DFT results

Crystal & Space group & System & Functional & Electron effective mass [m_e] \\
\hline
Ga$_2$AlN$_3$ (gallium aluminum nitride) & P3m1, No. 156 & +3% strain applied along the [11$\bar{2}$0] axis & PBE & 0.21 \\
GaAl$_7$P$_8$ (gallium aluminum phosphide) & Pm, No. 6 & -2% strain applied along the [010] axis & LAK & 0.35 \\